Simulation summary

1. orthorhombic CdMg₃As₈ in C222, orthorhombic: DFT-r2SCAN bulk modulus 44 GPa
2. orthorhombic Hg₂BeTeSe₂ in Cmc2₁, orthorhombic: DFT-r2SCAN mean electron mass 0.08 electron masses
3. tetragonal TlTa₃ in P4/mmm, tetragonal, at 3 GPa: DFT-r2SCAN lattice constant a 3.433 Å, lattice constant c 6.319 Å, density 16.66 g/cm³, mean distance to the nearest neighbour 2.864 Å, shortest distance from Tl to its first shell of neighbours 2.966 Å, longest distance from Tl to its first shell of neighbours 3.433 Å
4. SrCrGe in P4/nmm: SevenNet-0 (machine-learned potential) (remark: not the ground state) lowest optical phonon at the zone centre (negative if imaginary) 68.61 cm⁻¹
5. monoclinic PtAs₂ in C2/c, monoclinic: DFT (LDA) (remark: without LO-TO splitting) top optical phonon 296 cm⁻¹
6. monoclinic LaBaI₅ in C2/c, monoclinic: DFT-PBEsol (remark: without LO-TO splitting) top optical phonon 142 cm⁻¹
7. triclinic SrCl₄ in P1̄, triclinic: HLE16 mean electronic relative permittivity 2.907, long-wavelength refractive index (mean over directions) 1.705
8. trigonal Ga₂Li₂ScCa in P3̄m1, trigonal, +4.5% biaxial strain in the (0001) plane, other dimensions held: DFT-HSE06 density of states within about 0.2 eV of the Fermi level 0.490 states/eV per atom, energy relative to the unstrained cell 30.43 meV/atom, mean in-plane stress, positive in tension 4.643 GPa
9. hexagonal-diamond Ge in P63/mmc, +2.4% biaxial strain in the (0001) plane: DFT-r2SCAN mean in-plane stress, positive in tension 3.757 GPa
10. SrAg2Ga in R-3m: DFT-HSE06 density of states within about 0.2 eV of the Fermi level 0.410 states/eV per atom, mean Fermi velocity 7.924 10⁵ m/s, shear modulus (Hill average) 21.03 GPa, Young's modulus (Hill average) 54.06 GPa, Poisson's ratio (Hill average) 0.285, longitudinal speed of sound in a polycrystal 3.366 km/s
11. monoclinic Fe₃Ni₂Co in C2/m, monoclinic: PBEsol+SOC density of states within about 0.4 eV of the Fermi level 1.142 states/eV per atom, largest spin moment on one atom 2.520 μB, largest orbital moment on one atom, in size 0.062 μB
12. rhombohedral Al₃PO₇ in R3m, rhombohedral: TASK hole mass (harmonic mean over directions) 2.836 m_e